{"formula": "a-Ru35Ti65", "case": "liquid-quenched", "xc": "DFT (PBEsol)", "remark": "one sample is partly crystalline; a learned potential made the glass", "min. Ru–Ru NN distance [Å]": 2.53, "shortest Ru–Ti nearest-neighbor distance [Å]": 2.29, "min. Ti–Ti NN distance [Å]": 2.50}